Simulation summary

## gas-phase reaction SiH₂Br₂ + SiH₄ ⟶ 2 SiH₃Br
PW6B95-D3(BJ)//ωB97X-D3(BJ) results
remark: not checked against measurements
activation enthalpy at 298 K (from separated reactants, singlet path): 158.6 kJ/mol

## gas-phase ligand metathesis of dicarbonyl(cyclopentadienyl)ethylruthenium with SiH(CH₃)₃ giving dicarbonyl(cyclopentadienyl)hydridoruthenium and Si(CH₂CH₃)(CH₃)₃
PW6B95-D3(BJ)//ωB97X-D3(BJ) results
remark: not checked against measurements; part of the path wasn't followed, so the barrier may be higher
activation enthalpy at 298 K (from separated reactants, singlet path): 184.3 kJ/mol

## gas-phase protolysis MoHCp(CO)3 + N2H4 → MoH(NH2NH)(CO)3 + CpH
ωB97M-V//ωB97X-D3(BJ) results
remark: this method missed its lab check on activation energies; the saddle lies below the separated products
activation enthalpy at 298 K (from separated reactants, singlet path): 142.1 kJ/mol

## gas-phase protolysis ScCp2Cl + CH3OH → Sc(CH3O)CpCl + CpH
PBE0-D3(BJ)//ωB97X-D3(BJ) results
remark: the same calculation in ωB97M-V missed its lab check on activation energies; the saddle lies below the separated products
activation enthalpy at 298 K (from separated reactants, singlet path): 21.4 kJ/mol

## protonolysis reaction HfCl₄ + (CH₃)₃CNH₂ → Hf((CH₃)₃CNH)Cl₃ + HCl in the gas phase
PW6B95-D3(BJ)//ωB97X-D3(BJ) results
remark: the same calculation in ωB97M-V missed its lab check on activation energies; the saddle lies below the separated products
activation enthalpy at 298 K (from separated reactants, singlet path): 51.8 kJ/mol

## protonolysis reaction ZrF₄ + HN(CH₃)₂ → Zr(N(CH₃)₂)F₃ + HF in the gas phase
CCSD(T)//ωB97X-D3(BJ) results
remark: the same calculation in ωB97M-V missed its lab check on activation energies; the saddle lies below the separated products; its basis overbinds saddles with such heavy atoms, so the barrier is probably too low
activation enthalpy at 298 K (from separated reactants, singlet path): 66.9 kJ/mol

## abstraction Ga(CH₃)₃(g) + F(g) → Ga(CH₂)(CH₃)₂(g) + HF(g)
PW6B95-D3(BJ)//ωB97X-D3(BJ) results
remark: the same calculation in ωB97M-V missed its lab check on activation energies; the saddle lies below the separated products
activation enthalpy at 298 K (from separated reactants, doublet path): -154.1 kJ/mol

## gas-phase formation of GeH₃Cl and SiHCl₃ from GeH₄ and SiCl₄ via ligand exchange
r2SCAN-D4//ωB97X-D3(BJ) results
remark: not checked against measurements
activation enthalpy at 298 K (from separated reactants, singlet path): 190.4 kJ/mol

## gas-phase conversion of Nb(OH)₂F₃ to Nb(OH)₃F₂ via protonolysis by H₂O with release of HF
r2SCAN-D4//ωB97X-D3(BJ) results
remark: the same calculation in ωB97M-V missed its lab check on activation energies; the saddle lies below the separated products; a lower saddle may exist
activation enthalpy at 298 K (from separated reactants, singlet path): -1.3 kJ/mol

## gas-phase formation of SnH(CH₃)₃ and CH₃SiH₂SiH₃ from Sn(CH₃)₄ and Si₂H₆ via ligand exchange
PBE0-D3(BJ)//ωB97X-D3(BJ) results
remark: not checked against measurements
activation enthalpy at 298 K (from separated reactants, singlet path): 227.9 kJ/mol

## gas-phase conversion of AlFI₂ to AlI₃ via protonolysis by HI with release of HF
r2SCAN-D4//ωB97X-D3(BJ) results
remark: the same calculation in ωB97M-V missed its lab check on activation energies; the saddle lies below the separated products
activation enthalpy at 298 K (from separated reactants, singlet path): -9.4 kJ/mol

## the gas-phase ligand exchange Ir(hfac)(CO)2 + Al(CH3)3 → Ir(CH3)(CO)2 + Al(hfac)(CH3)2, hfac: hexafluoroacetylacetonate
r2SCAN-D4//ωB97X-D3(BJ) results
remark: not checked against measurements
activation enthalpy at 298 K (from separated reactants, singlet path): 5.5 kJ/mol

## gas-phase reaction of RuOF₄ with (CH₃)₂NNH₂ giving RuO(CH₃N(CH₃)NH)F₃ and HF
ωB97M-V//ωB97X-D3(BJ) results
remark: this method missed its lab check on activation energies
activation enthalpy at 298 K (from separated reactants, singlet path): -72.3 kJ/mol

## gas-phase conversion of BBr₂I to BBrI₂ via protonolysis by HI with release of HBr
PBE0-D3(BJ)//ωB97X-D3(BJ) results
remark: the same calculation in ωB97M-V missed its lab check on activation energies
activation enthalpy at 298 K (from separated reactants, singlet path): 68.4 kJ/mol

## the gas-phase silylation ZrF4 + SiH2Cl2 → Zr(SiHCl2)F3 + HF
r2SCAN-D4//ωB97X-D3(BJ) results
remark: not checked against measurements; the saddle lies below the separated products
activation enthalpy at 298 K (from separated reactants, singlet path): 187.3 kJ/mol

## gas-phase formation of NbHBr₄ and SiBr(CH₃)₃ from NbBr₅ and SiH(CH₃)₃ via ligand exchange
ωB97M-V//ωB97X-D3(BJ) results
remark: not checked against measurements
activation enthalpy at 298 K (from separated reactants, singlet path): 31.0 kJ/mol

## protonolysis reaction WBr₅ + (CH₃)₃CNH₂ → W((CH₃)₃CNH)Br₄ + HBr in the gas phase
ωB97M-V//ωB97X-D3(BJ) results
remark: this method missed its lab check on activation energies; strong spin-orbit coupling is left out
activation enthalpy at 298 K (from separated reactants, doublet path): 19.7 kJ/mol

## gas-phase ligand exchange Mo((CH3)3CN)2(N(CH3)2)2 + SiH2Cl2 → MoH((CH3)3CN)2(N(CH3)2) + SiHCl2N(CH3)2
PBE0-D3(BJ)//ωB97X-D3(BJ) results
remark: not checked against measurements
activation enthalpy at 298 K (from separated reactants, singlet path): -15.7 kJ/mol

## gas-phase formation of SiHCl(CH₃)₂ and GeH₃CH₃ from SiCl(CH₃)₃ and GeH₄ via ligand exchange
r2SCAN-D4//ωB97X-D3(BJ) results
remark: not checked against measurements
activation enthalpy at 298 K (from separated reactants, singlet path): 305.6 kJ/mol

## gas-phase conversion of WHCl₄ to WH₂Cl₃ via protonolysis by H₂ with release of HCl
ωB97M-V//ωB97X-D3(BJ) (ωB97X-V for some structures) results
remark: this method missed its lab check on activation energies; strong spin-orbit coupling is left out
activation enthalpy at 298 K (from separated reactants, doublet path): 88.2 kJ/mol

## gas-phase reaction of SiH₃N(CH₃)₂ with CH₃CH₂OH giving SiH₂(N(CH₃)₂)(OCH₂CH₃) and H₂
CCSD(T)//ωB97X-D3(BJ) results
remark: the same calculation in ωB97M-V missed its lab check on activation energies
activation enthalpy at 298 K (from separated reactants, singlet path): 112.5 kJ/mol

## gas-phase conversion of TiBr₄ to Ti(PH₂)Br₃ via protonolysis by PH₃ with release of HBr
PBE0-D3(BJ)//ωB97X-D3(BJ) results
remark: the same calculation in ωB97M-V missed its lab check on activation energies
activation enthalpy at 298 K (from separated reactants, singlet path): 127.9 kJ/mol

## the gas-phase protolysis Ta(CH3O)2(CH3)Cl2 + CH3OH → Ta(CH3O)3Cl2 + CH4
PW6B95-D3(BJ)//ωB97X-D3(BJ) results
remark: the same calculation in ωB97M-V missed its lab check on activation energies
activation enthalpy at 298 K (from separated reactants, singlet path): 6.7 kJ/mol

## the gas-phase addition WOF4 + HF → W(OH)F5
PW6B95-D3(BJ)//ωB97X-D3(BJ) (ωB97X-V for some structures) results
remark: not checked against measurements
activation enthalpy at 298 K (from separated reactants, singlet path): 60.2 kJ/mol

## the gas-phase protolysis Al(CH3)3 + HBr → Al(CH3)2Br + CH4
r2SCAN-D4//ωB97X-D3(BJ) results
remark: the same calculation in ωB97M-V missed its lab check on activation energies
activation enthalpy at 298 K (from separated reactants, singlet path): -21.9 kJ/mol

## the gas-phase ligand exchange MoH(O)2I + SiH4 → MoH2(O)2 + SiH3I
ωB97M-V//ωB97X-D3(BJ) results
remark: not checked against measurements
activation enthalpy at 298 K (from separated reactants, singlet path): 80.8 kJ/mol

## gas-phase oxygen transfer Rh(MeCp) + N2O → RhO(MeCp) + N2
r2SCAN-D4//ωB97X-D3(BJ) results
remark: the same calculation in ωB97M-V missed its lab check on activation energies; a far lower saddle may exist
activation enthalpy at 298 K (from separated reactants, triplet path): -79.3 kJ/mol

## gas-phase conversion of AlF₃ to AlBrF₂ via protonolysis by HBr with release of HF
r2SCAN-D4//ωB97X-D3(BJ) results
remark: the same calculation in ωB97M-V missed its lab check on activation energies; the saddle lies below the separated products
activation enthalpy at 298 K (from separated reactants, singlet path): -37.0 kJ/mol

## oxygen-transfer redox reaction IrCl(CO)₃(g) + N₂O(g) → IrOCl(CO)₃(g) + N₂(g)
PBE0-D3(BJ)//ωB97X-D3(BJ) results
remark: the same calculation in ωB97M-V missed its lab check on activation energies; part of the path wasn't followed, so the barrier may be higher; a far lower saddle may exist
activation enthalpy at 298 K (from separated reactants, singlet path): 210.4 kJ/mol

## gas-phase protolysis Pt(CH3)2Cp(OH) + H2O → Pt(CH3)Cp(OH)2 + CH4
r2SCAN-D4//ωB97X-D3(BJ) results
remark: the same calculation in ωB97M-V missed its lab check on activation energies; part of the path wasn't followed, so the barrier may be higher
activation enthalpy at 298 K (from separated reactants, singlet path): 140.6 kJ/mol

## the gas-phase abstraction Ti(CH3)Cl3 + SiCl3 → Ti(CH3)Cl2 + SiCl4
PBE0-D3(BJ)//ωB97X-D3(BJ) results
remark: the same calculation in ωB97M-V missed its lab check on activation energies
activation enthalpy at 298 K (from separated reactants, doublet path): -3.3 kJ/mol

## gas-phase formation of CoClI and SiH₂ClI from CoCl₂ and SiH₂I₂ via ligand exchange
CCSD(T)//ωB97X-D3(BJ) results
remark: not checked against measurements; its basis overbinds saddles with such heavy atoms, so the barrier is probably too low
activation enthalpy at 298 K (from separated reactants, quartet path): 6.5 kJ/mol